Calculated properties

compound & space group & case & functional & isomer shift of ⁵⁷Fe [mm/s] \\
\hline
monoclinic FePtTe3 (iron platinum telluride) & Pc, No. 7 & element: Fe & r²SCAN, calibrated & 0.40 \\